Simulation summary

formula  system  method  remark  d_min(Ti–Si) [Å]  distance from Ti to its farthest bonded Si neighbor [Å]  Ti–Cl bond length to the adsorbate [Å]
bare C54-TiSi2(001)  surface Ti atom (bonded to 8 Si, and to Cl of the adsorbate; level with the adsorbate-free surface's top heavy atom; one of 2 alike) beside reacted SiMe2Cl2 (split into C2H6ClSi (on Si and Ti) and Cl (on Ti)), coverage 0.64 per nm²  r2SCAN+rVV10  the thin slab distorts; the surface is metastable, as it has a lower form; other products may be lower  2.59  2.92  2.57